Calculated properties

orthorhombic InLuO3 (Ibca) by an optimally tuned hybrid (PBE-based) -> SR exact-exchange weight from optimal tuning 25.2 %, position variance ⟨r²⟩ − ⟨r⟩² of the tuning Wannier function 1.14 Å²
spinel Rh2MgO4 (Fd-3m) by an optimally tuned hybrid (PBE-based) -> SR exact-exchange weight from optimal tuning 17.3 %, position variance ⟨r²⟩ − ⟨r⟩² of the tuning Wannier function 0.84 Å²
cubic Ga5Sc3O12 (Ia-3d) by an optimally tuned hybrid (PBE-based) -> SR exact-exchange weight from optimal tuning 26.9 %, position variance ⟨r²⟩ − ⟨r⟩² of the tuning Wannier function 1.12 Å²
trigonal In2TeS (P3m1) by an optimally tuned hybrid (PBE-based) -> SR exact-exchange weight from optimal tuning 37.7 %, position variance ⟨r²⟩ − ⟨r⟩² of the tuning Wannier function 4.93 Å²
Cu2GaBS4 (I-4) by an optimally tuned hybrid (PBE-based) -> SR exact-exchange weight from optimal tuning 24.3 %, position variance ⟨r²⟩ − ⟨r⟩² of the tuning Wannier function 4.40 Å²
Nb2As4O15 (P21) by an optimally tuned hybrid (PBE-based) -> SR exact-exchange weight from optimal tuning 30.4 %, position variance ⟨r²⟩ − ⟨r⟩² of the tuning Wannier function 1.42 Å²
triclinic Cu3Ag3P2S8 (P1) by an optimally tuned hybrid (PBE-based) -> SR exact-exchange weight from optimal tuning 27.5 %, position variance ⟨r²⟩ − ⟨r⟩² of the tuning Wannier function 3.50 Å²
chalcopyrite copper gallium sulfide by an optimally tuned hybrid (PBE-based) -> SR exact-exchange weight from optimal tuning 24.9 %, position variance ⟨r²⟩ − ⟨r⟩² of the tuning Wannier function 3.65 Å²
orthorhombic lithium gallium selenide (Pna2_1) by an optimally tuned hybrid (PBE-based) -> SR exact-exchange weight from optimal tuning 36.4 %, position variance ⟨r²⟩ − ⟨r⟩² of the tuning Wannier function 2.36 Å²
CdGe2O5 (P-1) by an optimally tuned hybrid (PBE-based) -> SR exact-exchange weight from optimal tuning 26.6 %, position variance ⟨r²⟩ − ⟨r⟩² of the tuning Wannier function 0.85 Å²
orthorhombic rubidium lead iodide (Pnma) by an optimally tuned hybrid (PBE-based) -> SR exact-exchange weight from optimal tuning 46.1 %, position variance ⟨r²⟩ − ⟨r⟩² of the tuning Wannier function 2.40 Å²
orthorhombic Al4GaSb5 (Imm2) by an optimally tuned hybrid (PBE-based) -> SR exact-exchange weight from optimal tuning 28.1 %, position variance ⟨r²⟩ − ⟨r⟩² of the tuning Wannier function 3.79 Å²
orthorhombic SnAu2SrS4 (I222) by an optimally tuned hybrid (PBE-based) -> SR exact-exchange weight from optimal tuning 27.5 %, position variance ⟨r²⟩ − ⟨r⟩² of the tuning Wannier function 2.16 Å²
tetragonal Zn2SiSe4 (I-4) by an optimally tuned hybrid (PBE-based) -> SR exact-exchange weight from optimal tuning 32.9 %, position variance ⟨r²⟩ − ⟨r⟩² of the tuning Wannier function 2.85 Å²
CuZn2GaS4 (I-42m) by an optimally tuned hybrid (PBE-based) -> SR exact-exchange weight from optimal tuning 29.4 %, position variance ⟨r²⟩ − ⟨r⟩² of the tuning Wannier function 2.09 Å²
wurtz-stannite MgCu2SiSe4 by an optimally tuned hybrid (PBE-based) -> SR exact-exchange weight from optimal tuning 26.8 %, position variance ⟨r²⟩ − ⟨r⟩² of the tuning Wannier function 3.78 Å²
orthorhombic Ag2GeTe2Se (Cmc2_1) by an optimally tuned hybrid (PBE-based) -> SR exact-exchange weight from optimal tuning 30.5 %, position variance ⟨r²⟩ − ⟨r⟩² of the tuning Wannier function 3.09 Å²
chalcopyrite copper aluminum diselenide by an optimally tuned hybrid (PBE-based) -> SR exact-exchange weight from optimal tuning 27.9 %, position variance ⟨r²⟩ − ⟨r⟩² of the tuning Wannier function 3.10 Å²
monoclinic MoScO4 (C2/m) by an optimally tuned hybrid (PBE-based) -> SR exact-exchange weight from optimal tuning 19.3 %, position variance ⟨r²⟩ − ⟨r⟩² of the tuning Wannier function 4.75 Å²
orthorhombic bismuth metasilicate (Cmc2_1) by an optimally tuned hybrid (PBE-based) -> SR exact-exchange weight from optimal tuning 28.7 %, position variance ⟨r²⟩ − ⟨r⟩² of the tuning Wannier function 1.03 Å²
Ba2Cu2S3 (C2/m) by an optimally tuned hybrid (PBE-based) -> SR exact-exchange weight from optimal tuning 32.2 %, position variance ⟨r²⟩ − ⟨r⟩² of the tuning Wannier function 2.62 Å²
KCuO (Cmcm) by an optimally tuned hybrid (PBE-based) -> SR exact-exchange weight from optimal tuning 26.7 %, position variance ⟨r²⟩ − ⟨r⟩² of the tuning Wannier function 1.09 Å²
monoclinic YSbSe3 (P2_1/m) by an optimally tuned hybrid (PBE-based) -> SR exact-exchange weight from optimal tuning 32.2 %, position variance ⟨r²⟩ − ⟨r⟩² of the tuning Wannier function 2.51 Å²
rhombohedral MoMg3O6 (R3) by an optimally tuned hybrid (PBE-based) -> SR exact-exchange weight from optimal tuning 26.3 %, position variance ⟨r²⟩ − ⟨r⟩² of the tuning Wannier function 1.03 Å²